We ran r2SCAN meta-GGA on Ni₄GaSi₇ (P-43m) and found that its mean atomic volume is 13.2 Å3/atom.
We ran r2SCAN meta-GGA on a (0 0 1) slab of Mg₂RuAl (P4mm) and found that its surface energy is 0.67 J m-2.
We ran r2SCAN meta-GGA on SrTiN2 (P4/nmm) and found that its Wulff-shape surface energy Σγ_hkl A_hkl/ΣA_hkl is 1.14 J m-2, its largest {hkl} Wulff area fraction is 42 %, its equilibrium morphology flatness is 1.68, its elongation of the crystal's equilibrium form is 1, its sphericity (Wulff construction) is 0.88 and its formation energy ΔEf for a 5 nm crystallite is -1.469 eV per atom.
When K₈Tl₃Zn₂F₁₅ (I4mm) is calculated with r2SCAN meta-GGA, the ΔHf is -2.65 eV per atom.